First-principles data

Crystal; System; Theory; Remark; Segregation energy from a substitutional site in bulk Mo (negative if bound) (most stable site) [eV]
Y at the Σ19 symmetric tilt grain boundary of bcc Mo with boundary plane (116) and tilt axis [1-10]; one impurity atom per 0.61 nm²; RPBE; the same calculation in r2SCAN missed its lab check; -2.60